- Mg3Zn2O5 (space group I4/mmm): evGW0@r2SCAN calculated electronic band gap 4.9 eV
- La3CoSn (space group Pm-3m), (111) in-plane biaxial strain of +1.6%: GGA-PBEsol minimum optical phonon frequency ω_min at the Γ point (imaginary modes negative) 58.23 1/cm
- alpha-Bi2O3 (space group P21/c), (001) in-plane biaxial strain of -0.8%: GGA-PBEsol (remark: without LO-TO splitting) highest optical phonon frequency at Γ 517 1/cm
- ScCuTe2 (space group R3m): r²SCAN (remark: doubtful: the gap is so narrow that the bands may be inverted) hole eff. mass (directional harmonic avg.) 0.257 m_0
- PdAg2Sn4 (space group R-3m), lattice fixed to that of PdCu2Sn4: BEEF-vdW calculated electronic band gap 0.0 eV
- Ti6InBi (space group P-6m2): r²SCAN cell volume per atom 18 Å3/atom
- Rh2CuAl4 (space group P4/mmm): PET-MAD-S 1.6 (machine-learned potential) Voigt–Reuss–Hill shear modulus 50.33 GPa, Young's modulus (Voigt–Reuss–Hill average) 134.7 GPa, C11 224.8 GPa, C12 69.44 GPa, C13 118.8 GPa, C33 183.6 GPa
- Pb3Mg2S5 (space group R-3m): GGA-PBEsol minimum optical phonon frequency ω_min at the Γ point (imaginary modes negative) 37.17 1/cm